Task: estimate the B3LYP-D4/C-PCM with 12 explicit outer waters result for aqueous-phase [Ni(NO3)(OH)(H2O)4] (octahedral, triplet, ligand bound by 1 O; ligand, in any protonation state: nitrate).
Answer: average Ni–O(ligand) bond length 2.181 Å, average Ni–OH bond length 2.035 Å, average Ni–OH₂ bond length 2.105 Å, number of hydrogen bonds donated to outer-sphere water molecules 7 and count of accepted hydrogen bonds from outer-sphere water 7